Simulation summary

| Crystal | Space group | Theory | Result |
|---|---|---|---|
| Bi₂Ba₃O₇ | No. 139 | HSE06 | computed band gap including spin-orbit coupling 0.00 eV |
| Pt₃TiSc₂ | No. 71 | r2SCAN | magnitude of e²qQ/h at the Ti site 14.5 MHz; highest-frequency Ti NQR line 3.09 MHz |
| Fe₅CrP₆O₂₄ | No. 146 | r²SCAN+U | elastic tensor component C15 -0.8 GPa |
| MgZrAu4 | C2/m | r2SCAN | imaginary dielectric function ε_2 (interband only) at 3 eV 13; imaginary dielectric function ε_2 (interband only) at 5 eV 11 |
| In₅AgRh₄ | No. 123 | r2SCAN | imaginary dielectric function ε_2 (interband only) at 3 eV 9.8; imaginary dielectric function ε_2 (interband only) at 5 eV 9.3 |
| RhSi4As4 | P1 | r2SCAN | ⟨V_Bader⟩(Rh) 19.6 Å³; ⟨V_Bader⟩(Si) 14.0 Å³; ⟨V_Bader⟩(As) 24.3 Å³ |
| RuCoSrSi₂ | No. 119 | r2SCAN | ⟨q_Bader⟩(Sr) 1.38 e; ⟨q_Bader⟩(Co) -0.40 e; ⟨q_Bader⟩(Ru) -1.31 e; ⟨q_Bader⟩(Si) 0.16 e |
| 6H-CdI2 | P3m1 | r²SCAN+rVV10 | ⟨V_Bader⟩(Cd) 18.6 Å³; ⟨V_Bader⟩(I) 44.4 Å³ |
| C₆H₁₅NO₈ | No. 4 | r²SCAN+rVV10 | m_h* (∥ b) 5.1 m_0; effective hole mass along a direction tilted 4° from the c axis 32 m_0; m* of holes at 4° from the normal to (100) 46 m_0 |
| Mo₅Ge₃ | No. 140 | r2SCAN | elastic tensor component C11 391 GPa; elastic tensor component C12 180 GPa; elastic tensor component C13 143 GPa; elastic tensor component C33 371 GPa; elastic tensor component C44 92.9 GPa; elastic tensor component C66 118 GPa |
| C₂₂H₁₆CuN₁₀O₆ | No. 2 | r²SCAN+rVV10 | ⟨V_Bader⟩(Cu) 10.1 Å³; ⟨V_Bader⟩(C) 10.0 Å³; ⟨V_Bader⟩(O) 16.1 Å³; ⟨V_Bader⟩(N) 10.6 Å³; ⟨V_Bader⟩(H) 5.7 Å³ |
| PtRh₂V | No. 123 | r2SCAN | shear modulus of elasticity 153 GPa; modulus of elasticity 385 GPa; ν 0.26; mass per unit volume 13.5 g/cc; bulk modulus 266 GPa; universal anisotropy index (5G_V/G_R + K_V/K_R − 6) 0.32 |